DFT results

Formula, Symmetry, System, Functional, Minimum surface energy among (130) terminations at the Sb-rich end of the chemical potential range [J m-2], Work function of the energetically preferred (130) termination in the antimony-rich limit [eV]
Ti3CSb, "Cmcm, #63", "face: (1 3 0), rich: Sb", r²SCAN, 0.77, 4.31